Simulation summary

| Crystal | Case | Functional | Remark | Result |
|---|---|---|---|---|
| gadolinium and tantalum co-doped tetragonal-phase ZrO2 (P42/nmc), at 3.12% and 3.12% of cation sites, respectively | no applied stress, one SQS realization with cell contents Zr30GdTaO64 | PBEsol | the same calculation in r2SCAN+rVV10 missed its lab check; functionals disagree widely | mean static permittivity (at fixed strain) 59.5; lowest principal static permittivity (at fixed strain) 20.6; middle principal static permittivity (at fixed strain) 75.1; highest principal static permittivity (at fixed strain) 82.7 |
| chlorine substituting for oxygen in amorphous indium gallium zinc oxide (In:Ga:Zn = 4:2:3) | site: O, original bond lengths: O–Ga 1.89 and 1.92 Å, O–In 2.29 and 2.30 Å | HSE06 | a learned potential made the glass; not checked against measurements; one site in one model; includes a lasting rearrangement of the glass | transition level below conduction band (+1/-1) -1.12 eV |
| OH-terminated α-cristobalite SiO2(101) with 4.9 single Si-OH groups per nm² | band of the Mo-Cl stretch of Cl bonded to Mo (mixed with the skeletal bend at Mo bonded to three Cl and two O; one mode per cell) at the reacting site after the step O-MoCl4* + H2O → O-MoCl3(OH)* + HCl (earlier: MoCl5 binds at O-H and loses Cl as HCl), lateral cell size 1.6 nm² | rev-vdW-DF2 | not checked against measurements; the product may have lower forms; less sure, as it couples to atoms that were held | infrared intensity (per cell, field normal to the surface) 40 km/mol |
| hydroxylated (0001) surface of wurtzite-type ZnO, bearing 5.6 bridging OH groups per square nanometre | reaction O-H* + O-ZnEt* → (O)2Zn* + C2H6 (later ligand exchange; following O-H* + ZnEt2 → O-ZnEt* + C2H6; the grafted Zn is bonded to one O and one OH of the surface), 1.08 nm² slab cell | RPBE//r2SCAN+rVV10 | not checked against measurements; may be largely strain; the polar slab has an unscreened field | reaction energy (to the separated products) 0.39 eV; reaction energy (to the adsorbed products, before desorption) 0.58 eV; desorption energy of the gaseous product -0.18 eV |